[PBEsol] BaFeMnP2 (space group I-4m2): DOS within ~0.4 eV of E_F = 0.846 states/eV per atom, spin polarization near the Fermi level = -35.09 %, Hill shear modulus = 47.06 GPa, modulus of elasticity (Hill average) = 120.7 GPa, Γ-point frequency of the computational cell's topmost phonon branch = 422.2 cm⁻¹, largest atomic spin magnetic moment = 0.869 μB
[PBEsol] Ca2NiO4 (space group I4/mmm), (001)-layered antiferromagnetic order: DOS within ~0.4 eV of E_F = 0.897 states/eV per atom, largest atomic spin magnetic moment = 0.141 μB, E − E(FM start) = -4.49 meV per Ni atom
[r²SCAN] Zr2PtNiSi4 (space group Cmc21): DOS within ~0.4 eV of E_F = 0.457 states/eV per atom
[LDA] CdCoF5 (space group Immm), without spin polarization: DOS within ~0.4 eV of E_F = 0.839 states/eV per atom
[PBEsol] Cr2NiAu (space group P4/mmm), +2.4% uniaxial deformation along [110], cell otherwise fixed: DOS within ~0.4 eV of E_F = 1.097 states/eV per atom, largest atomic spin magnetic moment = 2.200 μB, E(ε) − E(0) = 7.337 meV per atom, stress along the uniaxial loading direction (positive for tension) = 7.314 GPa
[OFR2] LaFeIrSi2 (space group F222), ordered variant in F222: DOS within ~0.4 eV of E_F = 0.510 states/eV per atom
[rev-vdW-DF2] HfZr3STe7 (space group P3m1), at 4.5 GPa: DOS within ~0.4 eV of E_F = 0.358 states/eV per atom
[AM05] ordered MnAu5Al0.5In0.5 (space group I4/mmm), without spin polarization: DOS within ~0.4 eV of E_F = 1.329 states/eV per atom
[BEEF-vdW] Ru4NiCu3Al8 (space group Amm2), (010) plane strained biaxially by +1%, remaining dimensions unchanged: DOS within ~0.4 eV of E_F = 0.349 states/eV per atom
[vdW-DF2] Fe2Mo (space group P63/mmc), -0.75% (11-20) biaxial strain (remark: doubtful): DOS within ~0.4 eV of E_F = 1.175 states/eV per atom, spin polarization near the Fermi level = 11.43 %, largest atomic spin magnetic moment = 1.168 μB
[r²SCAN] TiRuAl (space group Amm2): DOS within ~0.4 eV of E_F = 0.941 states/eV per atom
[MS2] Sb3Te3O (space group P63/m), lattice fixed to that of Sb3Se3O (remark: doubtful): DOS within ~0.4 eV of E_F = 0.366 states/eV per atom